## NaMgSO4F in C2/c, neutral Mg-on-S antisite, 32-atom cell
r²SCAN results
net spin moment of the cell: 2 μB
largest spin moment on one atom: 0.640 μB
median energy of the optical transitions: 10.76 eV

## Sr2SnO4 in P42/ncm, Fe substituting for Sn, 1 in 4
r²SCAN+rVV10 results
net spin moment of the cell: 4 μB
largest spin moment on one atom: 3.297 μB

## YNpSb2 in P4/mmm, Nb substituting for Np, 1 in 8
r²SCAN results
remark: doubtful
net spin moment of the cell: 29.69 μB

## AlFeGd3S7 in P63, neutral Fe interstitial, 24 atoms/cell
PBEsol results
net spin moment of the cell: 44 μB
largest spin moment on one atom: 6.885 μB